Simulation summary

Task: estimate the HISS result for CaMgSi$_{2}$Zn (I-4m2, #119).
Answer: B$_{0}$ 66 GPa

Task: estimate the r²SCAN+D3(BJ) result for ordered In2S0.5Se0.5Te2 (Cm, no. 8).
Answer: average distance from the In site to its 6 nearest neighbors 2.965 Å

Q: What does DD-RSH-CAM give for C$_{28}$H$_{16}$N$_{2}$ (C2/c, #15)?
A: The calculated minimum vertical band gap is 3.314 eV.

Q: What does rVV10 give for CCrFe$_{2}$Sn (P4/mmm, #123)?
A: The magnetic moment is 0.76 μB per atom.

Task: estimate the SCAN result for GeSe$_{2}$SiY$_{4}$ (Cmmm, #65) (remark: doubtful: it includes the strain energy of another functional's geometry).
Answer: enthalpy of formation -1.55 eV/atom

Q: What does PBEsol+SOC give for PrRhSi (P4/nmm) (on the lattice of PrCoSi)?
A: The DOS near E$_{F}$ (about ±0.2 eV) is 2.324 states/eV per atom, the largest on-site spin moment is 1.889 μ_B and the largest orbital moment magnitude on any atom is 1.542 μ_B.

Task: estimate the HSE06 hybrid DFT result for Li$_{2}$MnSe$_{4}$Zr (P2/m, #10) ((010)-layered antiferromagnetic order).
Answer: calculated energy gap 0.83 eV

Q: What does r2SCAN meta-GGA give for ScPt6Ag (P4/mmm) (+1.6% biaxial strain in the (001) plane)?
A: The lattice parameter along the a axis is 4.028 Å, the unit-cell parameter c is 7.846 Å, the volumetric mass density is 17.26 g/cm³, the mean nearest-neighbor separation is 2.805 Å, the min. Sc–1NN distance is 2.799 Å and the longest Sc bond length in the first coordination shell is 2.848 Å.

Q: What does r2SCAN meta-GGA give for N$_{2}$Si$_{2}$Ti$_{3}$V (P-3m1, #164)?
A: The calculated energy gap is 0.00 eV.

Q: What does r2SCAN meta-GGA give for NiRhTi$_{4}$ (P4/mmm, #123) ((001)-plane biaxial strain: -2%) (remark: doubtful: the average over energy may be far from the value at the Fermi level itself, and can even change the other way)?
A: The DOS near E$_{F}$ (about ±0.2 eV) is 0.649 states/eV per atom.

Task: estimate the SevenNet-0 (machine-learned potential) result for LaGeTaO6 (P42nm).
Answer: second-order elastic constant C$_{44}$ 23.40 GPa, VRH Poisson's ratio 0.354, longitudinal sound speed in the polycrystalline material 5.723 km s⁻¹, v$_{t}$ (polycrystal) 2.719 km s⁻¹ and Θ$_{D}$ (elastic) 388.1 K

Task: estimate the r2SCAN meta-GGA result for CuLaSiZn$_{2}$ (Imm2, #44).
Answer: DOS near E$_{F}$ (about ±0.2 eV) 0.354 states/eV per atom